Simulation summary

We ran LDA on trigonal Ti2HfSe6 (P-31m, no. 162) and found that its average DOS within approximately ±0.4 eV of the Fermi level is 0.342 states/eV per atom.

When hexagonal InCu (P63/mmc, no. 194) (uniaxial [1-100] strain of -1.5%) is calculated with LDA (remark: doubtful: the k-mesh, or the interpolation on it, may be too coarse; without LO-TO splitting), the highest Γ-point phonon frequency is 261 cm⁻¹.